When CaPdSi2 (Immm, #71) is calculated with r2SCAN, the free-carrier plasma frequency is 3.49 eV, the root-mean-square Fermi velocity is 5.26 ×10⁵ m/s, the ρ·λ is 23.3 ×10⁻¹⁶ Ω m², the lowest Drude plasma frequency is 2.10 eV, the highest plasma frequency ω_p in any direction is 4.93 eV and the ρλ product along the best axis is 12.5 ×10⁻¹⁶ Ω m².
We ran r2SCAN on HfRh8 (I4/mmm, #139) and found that its free-carrier plasma frequency is 4.56 eV, its root-mean-square Fermi velocity is 3.30 ×10⁵ m/s, its ρ·λ is 8.94 ×10⁻¹⁶ Ω m², its lowest Drude plasma frequency is 4.28 eV, its highest plasma frequency ω_p in any direction is 5.08 eV and its ρλ product along the best axis is 7.43 ×10⁻¹⁶ Ω m².
When Sc2CuGe2 (C2/m) is calculated with r2SCAN, the free-carrier plasma frequency is 2.69 eV, the root-mean-square Fermi velocity is 3.36 ×10⁵ m/s, the ρ·λ is 25.3 ×10⁻¹⁶ Ω m², the lowest Drude plasma frequency is 2.22 eV, the highest plasma frequency ω_p in any direction is 3.15 eV and the ρλ product along the best axis is 19.2 ×10⁻¹⁶ Ω m².
When Sc5Mg4 (P63/mcm, #193) is calculated with r2SCAN, the free-carrier plasma frequency is 2.55 eV, the root-mean-square Fermi velocity is 2.52 ×10⁵ m/s, the ρ·λ is 20.1 ×10⁻¹⁶ Ω m², the lowest Drude plasma frequency is 2.45 eV, the highest plasma frequency ω_p in any direction is 2.61 eV and the ρλ product along the best axis is 18.8 ×10⁻¹⁶ Ω m².